Calculated properties

Ti4NbMn in C2/m | r2SCAN meta-GGA | unscreened Drude plasma energy: 3.08 eV | minimum unscreened plasma energy over polarizations: 2.80 eV | energy of the lowest plasmon mode: 9.77 eV | total solar absorptance of an opaque surface: 39 % | visible transmittance T$_{vis}$ at a film thickness of 10 nm: 16 % | spectral width of the hyperbolic regime: 0.00 eV
Ti$_3$AuZn$_2$ in P4/mmm, no. 123 | r2SCAN meta-GGA | unscreened Drude plasma energy: 4.54 eV | minimum unscreened plasma energy over polarizations: 3.07 eV | energy of the lowest plasmon mode: 13.69 eV | localized surface plasmon resonance quality factor −ε$_1$/ε$_2$ at 633 nm: 0.03 | total solar absorptance of an opaque surface: 43 % | visible transmittance T$_{vis}$ at a film thickness of 10 nm: 27 %